DFT results

compound & space group & system & theory & remark & enthalpy of formation [eV atom⁻¹] \\
\hline
monoclinic ordered Sn$_{0.375}$Ge$_{0.625}$Se & #8 & Cm ordering, 75% unlike pairs & r2SCAN & doubtful: it includes the strain energy of another functional's geometry & -0.29 \\
trigonal BiBr$_6$CaCs & #163 & - & PBEsol+D3(BJ) & doubtful: it includes the strain energy of another functional's geometry & -1.83 \\
rhombohedral Ag$_2$FeO$_6$Se$_2$ & #166 & - & HSE06 & not the ground state; doubtful: it includes the strain energy of another functional's geometry & -0.75 \\
monoclinic lithium triniobate (LiNb$_3$O$_8$) & #14 & - & HSE06 & doubtful: it includes the strain energy of another functional's geometry & -2.78 \\
orthorhombic Nb$_2$Se$_8$VW & #25 & - & HSE06+D3(BJ) & - & -0.86 \\
tetragonal CuRhTi$_6$ & #139 & - & SCAN+rVV10 & doubtful: it includes the strain energy of another functional's geometry & -0.30 \\
tetragonal Cu$_4$Fe$_3$Ni & #115 & - & HSE06 & - & 0.08 \\
Ba2CaMgCd2Bi2As2 & Cm & - & LDA & doubtful: it includes the strain energy of another functional's geometry & -0.78 \\
Au4Pd4Ge & I4/mmm & - & LDA & doubtful: it includes the strain energy of another functional's geometry & -0.10 \\
orthorhombic CuP$_2$Si & #46 & - & MACE-MPA-0 (machine-learned potential) & - & -0.13 \\
AgCu2AsSe4 & P-42m & - & AM05 & - & 0.09 \\
triclinic NiRhTa$_5$V & #1 & P1 ordering, 58% unlike pairs & PBEsol & - & -0.19 \\